Simulation summary

GaSbSeTe₂ (space group Imm2) | PBE+D3 (remark: doubtful) | mean density of states in a window of roughly ±0.2 eV centred on EF: 0.343 states/eV per atom
GeC₇ (space group P-6m2) | PBE+D3(BJ) | mean density of states in a window of roughly ±0.2 eV centred on EF: 0.053 states/eV per atom
MoP (space group P-6m2) | DFT (PBE) | mean density of states in a window of roughly ±0.2 eV centred on EF: 0.385 states/eV per atom | mean Fermi velocity ⟨vF⟩: 6.273 10⁵ m/s
NiCoNa₂O₄ (space group P-3m1), -0.8% isotropic strain within the (0001) plane | DFT (PBEsol) | mean density of states in a window of roughly ±0.2 eV centred on EF: 0.391 states/eV per atom | spin polarization around the Fermi energy: 78.97 % | maximum site-projected spin moment: 0.734 μB | strain-induced change in total energy: 1.444 meV/atom | average in-plane stress (σxx + σyy)/2 (tensile > 0): -2.716 GPa
B2 CoFe (space group Pm-3m) | DFT (PBEsol) | mean density of states in a window of roughly ±0.2 eV centred on EF: 0.635 states/eV per atom | mean Fermi velocity ⟨vF⟩: 4.185 10⁵ m/s | spin polarization around the Fermi energy: -50.72 % | maximum site-projected spin moment: 2.822 μB [experiment: ordered moment 3 μB (CuZn type, for Fe, ordered state)]
Nb3V2N5 (space group I4/mmm), -0.5% biaxial strain in the (001) plane | DFT (PBEsol) | mean density of states in a window of roughly ±0.2 eV centred on EF: 0.664 states/eV per atom | spin polarization around the Fermi energy: 19.41 % | maximum site-projected spin moment: 0.727 μB | strain-induced change in total energy: 1.116 meV/atom | average in-plane stress (σxx + σyy)/2 (tensile > 0): -3.444 GPa
Sn₂Ag₃Au₃ (space group Amm2), -3.6% isotropic strain within the (001) plane | vdW-DF-cx | mean density of states in a window of roughly ±0.2 eV centred on EF: 0.308 states/eV per atom
Al₂NiRu (space group P4/mmm) | vdW-DF-cx | mean density of states in a window of roughly ±0.2 eV centred on EF: 0.249 states/eV per atom | mean Fermi velocity ⟨vF⟩: 5.929 10⁵ m/s
Pd₃Cu₃Sb₂ (space group I-4m2) | revTPSS | mean density of states in a window of roughly ±0.2 eV centred on EF: 0.498 states/eV per atom
Pt₃CoGeSi₃ (space group Pm), +1.5% [100] uniaxial strain | revPBE | mean density of states in a window of roughly ±0.2 eV centred on EF: 0.299 states/eV per atom
Mn₂SrSb₂ (space group P-3m1) | r2SCAN meta-GGA (remark: not the ground state) | mean density of states in a window of roughly ±0.2 eV centred on EF: 0.567 states/eV per atom | spin polarization around the Fermi energy: -21.45 % | maximum site-projected spin moment: 4.023 μB
Hf2Pd (space group I4/mmm) | DFT (PBEsol) (remark: doubtful) | mean density of states in a window of roughly ±0.2 eV centred on EF: 0.594 states/eV per atom | mean Fermi velocity ⟨vF⟩: 4.847 10⁵ m/s
Pd₆PtFe (space group P4/mmm) | DFT-LDA | mean density of states in a window of roughly ±0.2 eV centred on EF: 1.226 states/eV per atom | spin polarization around the Fermi energy: -16.91 % | maximum site-projected spin moment: 3.157 μB
hcp zirconium, applied [0001]–[1-100] shear of +2.25% | WC | mean density of states in a window of roughly ±0.2 eV centred on EF: 1.044 states/eV per atom | mean Fermi velocity ⟨vF⟩: 3.176 10⁵ m/s
Ti4CrC5 (space group R-3m) | DFT-LDA | mean density of states in a window of roughly ±0.2 eV centred on EF: 0.311 states/eV per atom | spin polarization around the Fermi energy: 2.64 % | maximum site-projected spin moment: 0.153 μB
TiNbSrBaO₆ (space group Pmmm) | DFT (PBEsol) | mean density of states in a window of roughly ±0.2 eV centred on EF: 0.212 states/eV per atom